Simulation summary

| Formula | Space group | experiment | Theory | Remark | Result |
|---|---|---|---|---|---|
| Ca2AlNbO6 | P21/c | - | DFT-r2SCAN | - | ω_max(Γ) without LO-TO splitting 831 cm^-1; phonon frequency ω of the strongest Raman-active mode with 700 < ω < 1400 cm⁻¹ 831 cm^-1; scattering efficiency S of the strongest band at Raman shifts from 700 to 1400 cm⁻¹ 261.8 10⁻⁹ per cm and steradian; fraction of the full spectrum's integrated Raman intensity due to the strongest line from 700 to 1400 cm⁻¹ 46 %; combined scattering efficiency of all Raman peaks from 700 to 1400 cm⁻¹ (longitudinal optical phonons omitted) 262.1 10⁻⁹ per cm and steradian |
| Ba₃NiO₄ | R3̄, rhombohedral | - | DFT-HSE06 | the magnetic order is undecided | net magnetization 0.25 μB/atom |
| BiScTe₃ | R3m, rhombohedral | - | DFT-HSE06 | without spin-orbit coupling | computed bandgap energy 1.31 eV |
| NaCl-type barium monotelluride | - | density = 5.13 g/cm³ (298 K), cohesive energy = 707 kJ/mol, or 3.66 eV per atom (heats of formation) | r2SCAN+rVV10 | - | crystallographic density D_x 5.10 g/cm³; formation energy with respect to competing phases -314 meV/atom; cohesive energy per atom 4.48 eV atom⁻¹ |
| NiPdF₆ | R3̄, rhombohedral | - | Boltzmann equation in the hybrid HSE06 | - | κ_C/(κ_P + κ_C) at 300 K (phonon BTE, HSE06) 2.56 %; mean relative phonon linewidth at 300 K (BTE, HSE06) 2.23 % |
| Sc2MoO6 | P42/mnm | - | DFT-r2SCAN | - | volume 11.7 Å³ per atom |
| Pt3Se4 | R-3m | - | r2SCAN+D4 | - | bulk modulus B_0 64 GPa |
| Y12Cu5In | Immm | - | DFT-r2SCAN | - | volume 26.0 Å³ per atom |